DFT results

LDA predicts that the (11-20) surface of TiTaNbC3 in P3m1 (4.6 Å film) has a near-Fermi-level density of states (DOS, window half-width ≈ 0.2 eV) of 0.604 states/eV per atom.